First-principles data

indium antimonide (P3m1, trigonal), In-site Zn ($\mathrm{Zn_{In}}$), 1-in-18 replacement; PBE; substitution energy: 0.38 eV
magnesium cadmium zinc oxide (Mg$_{2}$CdZn$_{3}$O$_{6}$) (Cm, monoclinic), neutral antisite Cd on the Mg sublattice ($\mathrm{Cd_{Mg}}$) (site 1 of 2), relative to the pure elements, supercell of 24 atoms; PBE; formation enthalpy: 3.53 eV
GeSiO$_{4}$ (Pmn2$_{1}$, orthorhombic), O-site N ($\mathrm{N_{O}}$) (next to 1 Ge and 2 Si), 12.5% N substitution; MS2; calculated HOMO-LUMO gap: 1.329 eV
TaMoSe$_{3}$Te (P3m1, trigonal), Te-site P ($\mathrm{P_{Te}}$), 1-in-4 replacement; LDA; density of states within about 0.4 eV of the Fermi energy: 0.441 states/eV per atom
B2 TiRu (Pm$\bar{3}$m, cubic); PBEsol; density of states within about 0.2 eV of the Fermi energy: 0.263 states/eV per atom; average band velocity magnitude at E$_{F}$: 6.845 10⁵ m/s
gallium nitride, film with its surfaces parallel to the (110) planes, t ≈ 11 Å, outermost Ga atoms replaced with Al; PBE0@PBE; calculated minimum direct band gap: 3.758 eV
orthorhombic lead chloride(100), t$_{film}$ = 7.5 Å; optB86b-vdW; EA: 3.10 eV
tantalum carbide (F$\bar{4}$3m, cubic), C-site B ($\mathrm{B_{C}}$), 1-in-16 replacement; PBE; cell length a: 4.839 Å; average nearest-neighbor distance at the 4-coordinate dopant site: 2.154 Å; relative change in mean atomic volume: 0.632 %
In8Te2Se3S3 (P3m1), Pb substituting for In (site 6 of 8), 12.5% Pb; PBE+D3(BJ) (remark: doubtful: the moment doesn't fit the electron count, so bands are partly filled on this k-mesh); total magnetization of the cell: 0.714 μ_B; highest spin magnetic moment among all atomic sites: 0.166 μ_B
Fe2Ni3 (C2/m), (100) surface, 7.1 Å film; LDA; mean nearest-neighbor separation: 2.366 Å; extent of the slab's atomic coordinates along the surface normal: 6.105 Å; shortest nearest-neighbor distance: 2.344 Å
MoTe4Br (P-1), Bi substituting for Te (site 3 of 4), 1 in 16; optB88-vdW (remark: doubtful); total magnetization of the cell: 0.437 μ_B; highest spin magnetic moment among all atomic sites: 0.153 μ_B
Ni-Li-Ga compound Ni$_{5}$Li$_{4}$Ga (P4/m, tetragonal), (110) surface plane, t$_{film}$ = 17.5 Å; PBE; E$_{vac}$ − E$_{F}$: 3.39 eV
In2Ga2AlP5 (Imm2); TPSS; hole effective mass m$_{h}$* harmonically averaged over directions: 0.232 m_e
As2Se3, neutral Se vacancy (site 1 of 2) in a sheet, 30-atom cell; HSEsol; EA: 3.68 eV
Au-In compound Au$_{3}$In (I4/mmm, tetragonal), (100) surface plane, t$_{film}$ = 6.2 Å; PBE (remark: doubtful); density of states within about 0.2 eV of the Fermi energy: 0.341 states/eV per atom
GeSb2STe3 (R3m), sheet, 1 layer; rev-vdW-DF2; calculated minimum direct band gap: 0.524 eV